DFT results

Within AM05+SOC, IrZn2 (space group Fm-3m) is found to have a volume of 16.5 Å³ per atom.